First-principles data

DFT-PBE run on Co in Fm-3m, (110) surface, 5.0 Å film finished: specific surface energy = 2.46 J/m2 [experiment: Co (Fm-3m): mean surface energy = 1.95 J/m² (solid at melting point)]
DFT-PBE run on Ca2P in No. 166, (11-20) surface, 6.2 Å thick layer finished: specific surface energy = 0.66 J/m2
DFT-PBE run on GeSiO4 in P2/c, (001) surface, 7.0 Å film finished: specific surface energy = 1.32 J/m2
DFT-PBE run on Ni2CeSiGe in No. 107, (100) surface, 8.2 Å thick layer finished: specific surface energy = 1.51 J/m2
DFT-PBEsol run on Mo (molybdenum), (110) surface, 15.5 Å thick layer finished: specific surface energy = 3.08 J/m2 [experiment: Mo (Im-3m): mean surface energy = 1.96 J/m² (solid at melting point)]
DFT-PBE run on ilmenite CdSnO3 in R-3, (11-20) surface, 8.2 Å film (remark: doubtful: it includes the strain energy of another functional's geometry) finished: specific surface energy = 0.98 J/m2
PET-OMat-S (machine-learned potential) run on AlCuAg in No. 44, (010) surface, 6.3 Å thick layer finished: specific surface energy = 1.23 J/m2
DFT-PBE run on orthorhombic PtSi in Pnma, (010) surface, 3.6 Å film finished: specific surface energy = 1.09 J/m2
EAM (force field) run on TiMo in Cmmm, (010) surface, 4.6 Å film finished: specific surface energy = 1.76 J/m2
revPBE run on Ga2AlAsSb2 in Imm2, (100) surface, 8.5 Å film finished: specific surface energy = 0.44 J/m2
MACE-MPA-0 (machine-learned potential) run on SnO2 (tin dioxide) in No. 87, (100) surface, 16.0 Å thick layer finished: specific surface energy = 0.77 J/m2
SevenNet-0+D3(BJ) (machine-learned potential) run on GaInO3 in No. 148, (0001) surface, 4.7 Å thick layer finished: specific surface energy = 1.41 J/m2
PBE+D3(BJ) run on GaAs (gallium arsenide), (110) surface, 4.0 Å thick layer finished: specific surface energy = 0.67 J/m2 [experiment: surface energy = 0.73 J/m² (single crystal, (110) face, indentation bend fracture)]
PET-MAD-S 1.6 (machine-learned potential) run on GaPO4 in C2221, (110) surface, 5.0 Å film finished: specific surface energy = 0.61 J/m2
DFT-PBEsol run on HgCdAsI in No. 160, (11-20) surface, 4.6 Å thick layer (remark: doubtful: it includes the strain energy of another functional's geometry) finished: specific surface energy = 0.19 J/m2
DFT-r2SCAN run on Sc4InN5 in Immm, (010) surface, 6.8 Å film finished: specific surface energy = 1.26 J/m2
PET-OMat-S (machine-learned potential) run on PbGaIr2 in No. 187, (11-20) surface, 7.9 Å thick layer finished: specific surface energy = 1.04 J/m2
PET-OMat-S (machine-learned potential) run on Al6P4SbAs in No. 8, (010) surface, 11.9 Å thick layer finished: specific surface energy = 0.88 J/m2
DFT-PBE run on AgCuCl2 in P3m1, (11-20) surface, 3.9 Å film finished: specific surface energy = 0.03 J/m2
vdW-DF-cx run on TaVO5 in P21/m, (010) surface, 3.7 Å film (remark: doubtful: it includes the strain energy of another functional's geometry) finished: specific surface energy = 0.69 J/m2
DFT-PBEsol run on CoRu3 in No. 12, (001) surface, 4.6 Å thick layer finished: specific surface energy = 3.15 J/m2
TPSS run on TiGeO4 in No. 14, (001) surface, 4.9 Å thick layer (remark: doubtful: it includes the strain energy of another functional's geometry) finished: specific surface energy = 0.97 J/m2
PW91 run on Ta2O5 (tantalum pentoxide) in No. 59, (010) surface, 13.1 Å thick layer (remark: doubtful: it includes the strain energy of another functional's geometry) finished: specific surface energy = 0.71 J/m2
DFT-PBEsol run on Co2NiSi6 in I4/mmm, (100) surface, 3.8 Å film finished: specific surface energy = 1.80 J/m2
DFT-r2SCAN run on anti-Ruddlesden–Popper Bi2Ca4O, (100) surface, 7.1 Å thick layer finished: specific surface energy = 0.99 J/m2
PBE+D4 run on Al2CaSi2 in No. 164, (11-20) surface, 4.1 Å thick layer (remark: doubtful: it includes the strain energy of another functional's geometry) finished: specific surface energy = 1.05 J/m2
DFT-r2SCAN run on rock-salt hafnium nitride in No. 225, (110) surface, 11.3 Å thick layer (remark: doubtful: it includes the strain energy of another functional's geometry) finished: specific surface energy = 2.87 J/m2
DFT-PBE run on fluorite calcium fluoride, (111) surface, 12.6 Å thick layer finished: specific surface energy = 0.41 J/m2 [experiment: surface energy = 0.45 J/m² (fluorite, single crystal, (111) face, cleavage)]
rVV10 run on WC-type niobium nitride, (11-20) surface, 7.4 Å thick layer (remark: doubtful: it includes the strain energy of another functional's geometry) finished: specific surface energy = 3.18 J/m2
MACE-MPA-0 (machine-learned potential) run on hcp Pd in P63/mmc, (10-10) surface, 9.4 Å film finished: specific surface energy = 1.36 J/m2 [experiment: Pd (fcc, Fm-3m): mean surface energy = 2.1 J/m²]
RPBE run on D022 tantalum trialuminide in No. 139, (100) surface, 3.9 Å thick layer (remark: doubtful: it includes the strain energy of another functional's geometry) finished: specific surface energy = 1.93 J/m2
BLYP run on TiHfSi4 in No. 38, (010) surface, 3.6 Å thick layer (remark: doubtful: it includes the strain energy of another functional's geometry) finished: specific surface energy = 1.49 J/m2